Y5RuCu4, film with its surfaces parallel to the (110) planes, thickness ~7 Å, Au replacing the outermost Cu atoms; optPBE-vdW; theoretical band gap: 0.0 eV
SrZrPd2 in P4/mmm, V_Sr^0 center, 32-atom simulation cell; PBEsol; density of states within about 0.4 eV of the Fermi level: 0.608 states/eV per atom